Calculated properties

compound	case	theory	remark	result
5-atom ruthenium cluster supported on clean CoSi<sub>2</sub>(111) with Si-Co-Si trilayer termination	most stable configuration found, no reaction with the surface	r²SCAN+rVV10	this method missed its lab check; the flat form isn't level	binding energy per atom against isolated adatoms (positive if bound) -0.65 eV; energy to detach one atom as an isolated adatom -1.65 eV; energy per atom relative to the bulk metal 0.38 eV; binding energy per atom against free atoms (positive if bound) 6.29 eV
Ta cluster with 2 atoms on Ru(0001)	most stable configuration found, no reaction with the surface	DFT-PBEsol	the same calculation in r2SCAN+rVV10 missed its lab check	binding energy per atom against isolated adatoms (positive if bound) -0.09 eV; energy to detach one atom as an isolated adatom -0.19 eV; energy per atom relative to the bulk metal 0.40 eV; binding energy per atom against free atoms (positive if bound) 8.53 eV
antipolar Pbca phase of ZrO<sub>2</sub> with Al substituted on 6.25% of the cation sites and 1.56% of the O sites vacant for charge compensation	+3% biaxial strain relative to the polar phase's (111) plane, lowest-energy orientation for this phase, one Zr<sub>30</sub>Al<sub>2</sub>O<sub>63</sub> SQS cell	DFT-r2SCAN	not checked against measurements	shortest edge of the pseudocubic cell 5.119 Å; middle edge of the pseudocubic cell 5.134 Å; longest edge of the pseudocubic cell 5.329 Å
amorphous SiO<sub>2</sub> with a methylated surface, used as a model of SiOCH, having 2.8 Si-CH<sub>3</sub> and 1.4 OH per square nanometer	trimethylamine adsorbed, surface cell area 1.45 nm²	r²SCAN+rVV10	not checked against measurements; one patch of a glass that a learned potential made; the slab may have a lower form	molecular adsorption energy (negative if bound) -0.80 eV
amorphous WO<sub>3</sub> surface bearing 4.1 OH groups per square nanometer, a model of the native oxide on W metal	bis(ethylcyclopentadienyl)ruthenium adsorbed on a full inhibitor layer of acetic acid (bound by AcOH + OH* → C2H3O2* + H2O; 3.4 per nm²), surface cell area 1.46 nm², p = 10 Pa	transition-state theory on HSE06-D3(BJ)//r²SCAN+rVV10	not checked against measurements; its electronic state is in doubt; may be too low, as electrons probably enter the slab's coarsely sampled conduction band; one patch of a glass that a learned potential made; with estimated vibrations	log10 of the equilibrium fractional coverage by the intact molecule, ignoring reactions (250 °C) -6.3
CHNH2 adsorbed on Si-terminated HfSi(210) (axes b < c < a)	-	r²SCAN+rVV10//rev-vdW-DF2	the same calculation in rev-vdW-DF2 missed its lab check	formation energy (against CH4(g), NH3(g) and H2(g)) 0.62 eV
amorphous-phase Ga<sub>2</sub>O<sub>3</sub>	O atom (neighbours Ga at 1.85 Å (which has 4 O), Ga at 1.85 Å (4 O), Ga at 2.05 Å (4 O); 2.84 Å from the defect) at an O vacancy (charge +1; the missing O was bonded to 3 Ga; nearest metals Ga at 1.8 Å, Ga at 1.9 Å, Ga at 2.6 Å, Ga at 3.1 Å and Ga at 3.5 Å)	HSE06 on r²SCAN geometries	not checked against measurements; a learned potential made the glass; this form is never the stable one in HSE06	isotropic ¹⁷O hyperfine coupling -91.0 MHz; principal ¹⁷O hyperfine value (smallest in size) -81.0 MHz; principal ¹⁷O hyperfine value (middle in size) -81.0 MHz; principal ¹⁷O hyperfine value (largest in size) -111 MHz
a-In-Zn-O (cation ratio In:Zn = 5:1)	O atom (bonded to 3 In and 1 Zn; 2.89 Å from the defect) at an O vacancy holding one H (charge -1; as H on metal; the missing O was bonded to 3 In; nearest metals In at 1.9 Å, In at 2.0 Å, In at 2.4 Å, In at 2.7 Å and Zn at 4.0 Å)	DFT-r2SCAN	not checked against measurements; a learned potential made the glass; the structure isn't a minimum in HSE06; it may ionize in a larger cell; metals trap two of the electrons, and in HSE06 such forms are almost never as stable as charge +1; without the cell's charged background, about 0.2 eV higher per unit of positive charge; with the core hole its sign may differ	initial-state O 1s binding-energy shift (relative to its element's mean in the defect-free film) -0.36 eV; initial-state O 1s binding-energy shift (relative to the same atom without the defect) -0.10 eV